Crystal, Case, Theory, Remark, Internuclear distance r between the attacked silicon and the leaving carbon [Å], Si–Br distance (attacked atom to the molecule's Br) [Å], Separation of the migrating hydrogen from the molecule-derived bromine [Å], C···H distance (leaving atom to transferred atom) [Å]
amorphous silicon oxycarbide with 9% C and no H (modelled as Si42C10O64), "reaction Si-C + HBr → Si-Br + H-C of one molecule with one Si-C bond, at one 1.85 Å bond picked as typical, with the attacked Si bonded to 3 O and 1 C, and the leaving C to 4 Si at angles of 106°, 114° and 122° to the bond, with the molecule beside it, before it reacts", r2SCAN+rVV10, the glass is a bond-switching model, 1.84, 4.27, 1.43, 4.80